formula	space group	system	functional	result
BaRu₂Ga₅	Immm	under biaxial strain of +1% in the (001) plane	PBEsol	N(E) within ~0.2 eV of EF 0.640 states/eV per atom; E_strain 1.505 meV atom⁻¹; mean in-plane stress (negative in compression) 1.287 GPa
KTcCl6	R-3m	+3.38% shear strain between [1-100] and [11-20]	r²SCAN	N(E) within ~0.2 eV of EF 1.370 states/eV per atom; E_strain 0.194 meV atom⁻¹; shear stress component 0.084 GPa
NbMoCo6	P-6m2	-	r²SCAN	N(E) within ~0.2 eV of EF 0.944 states/eV per atom
NbSn₂Se₆	C2/m	pressure: 2 GPa	optB88-vdW	N(E) within ~0.2 eV of EF 0.259 states/eV per atom
Cu2Pd2In3Sn	Pmm2	-	r²SCAN	N(E) within ~0.2 eV of EF 0.345 states/eV per atom
Ta₅Mo₃	P4/mmm	-	WC	N(E) within ~0.2 eV of EF 0.904 states/eV per atom
Zr₃TiHf₂Ge₄	Amm2	-	r2SCAN+rVV10	N(E) within ~0.2 eV of EF 0.726 states/eV per atom
Co₃Cu₃Al₂	Amm2	-	PBEsol	N(E) within ~0.2 eV of EF 0.919 states/eV per atom; electron spin polarization in an energy window around EF -49.73 %; largest atomic spin magnetic moment 0.870 Bohr magnetons
MoIrNi	P2₁/m	-	r²SCAN	N(E) within ~0.2 eV of EF 0.735 states/eV per atom; G_VRH 121.0 GPa; Young's modulus (Voigt–Reuss–Hill average) 319.5 GPa; Hill-averaged Poisson ratio 0.320; isotropic aggregate VP 5.648 km s⁻¹; shear sound speed (polycrystalline) 2.905 km s⁻¹
α-NiS	P63/mmc	-2.25% biaxial strain in the (0001) plane	r²SCAN	N(E) within ~0.2 eV of EF 0.630 states/eV per atom; E_strain 10.16 meV atom⁻¹; mean in-plane stress (negative in compression) -5.423 GPa
1T-PtSe₂	-	uniaxial ε_[112̄0] = +1%, ε⊥ = 0	rev-vdW-DF2	N(E) within ~0.2 eV of EF 0.283 states/eV per atom; mean carrier speed at the Fermi energy 4.206 10⁵ m/s; E_strain 1.069 meV atom⁻¹; uniaxial tensile stress (negative in compression) 1.719 GPa
HfZrTi₂N₄	R3m	pressure: 9 GPa	OFR2	N(E) within ~0.2 eV of EF 0.336 states/eV per atom
Mg₃Pt₂Cd₂	R3̄m	-	PBEsol	N(E) within ~0.2 eV of EF 0.353 states/eV per atom; G_VRH 19.97 GPa; Young's modulus (Voigt–Reuss–Hill average) 55.76 GPa; second-order elastic constant C11 145.2 GPa; second-order elastic constant C12 115.3 GPa; second-order elastic constant C13 52.04 GPa
SrTlO₃	Pm3̄m	-	PBEsol	N(E) within ~0.2 eV of EF 0.291 states/eV per atom; G_VRH 47.67 GPa; Young's modulus (Voigt–Reuss–Hill average) 125.3 GPa; second-order elastic constant C11 216.8 GPa; second-order elastic constant C12 60.61 GPa; second-order elastic constant C44 33.86 GPa
WRu₃NiSi₅	P4mm	-	vdW-DF-cx	N(E) within ~0.2 eV of EF 0.455 states/eV per atom
NbCoCu₄	F4̄3m	fixed NbIrCu₄ cell	PBEsol+SOC	N(E) within ~0.2 eV of EF 0.425 states/eV per atom; largest atomic spin magnetic moment 0.423 Bohr magnetons; magnitude of the largest atomic orbital magnetic moment 0.029 Bohr magnetons
BS	P6₃mc	-	r²SCAN	N(E) within ~0.2 eV of EF 0.311 states/eV per atom
LiIrF₆	R3̄m	-	PBEsol	N(E) within ~0.2 eV of EF 0.784 states/eV per atom; electron spin polarization in an energy window around EF -99.94 %; largest atomic spin magnetic moment 1.213 Bohr magnetons
Pd₂Al₃	P6₃/mmc	pressure: 6 GPa	LDA	N(E) within ~0.2 eV of EF 0.391 states/eV per atom
In₄AgAl₃	P4/mmm	-	AM05	N(E) within ~0.2 eV of EF 0.389 states/eV per atom
Sc₅SeO₄	R3̄m	-	optB88-vdW	N(E) within ~0.2 eV of EF 0.511 states/eV per atom
FeCo₃Ni₃	Cm	-	HSE06	N(E) within ~0.2 eV of EF 0.312 states/eV per atom; electron spin polarization in an energy window around EF -32.53 %; largest atomic spin magnetic moment 3.239 Bohr magnetons
LaAgPb₂Al	I4̄m2	fixed LaAgGa₂Al cell	PBEsol+D3	N(E) within ~0.2 eV of EF 0.400 states/eV per atom
MgHf₂C	R3m	-	PBEsol	N(E) within ~0.2 eV of EF 0.616 states/eV per atom; mean carrier speed at the Fermi energy 3.324 10⁵ m/s; G_VRH 33.42 GPa; Young's modulus (Voigt–Reuss–Hill average) 90.39 GPa; second-order elastic constant C11 225.1 GPa; second-order elastic constant C12 81.92 GPa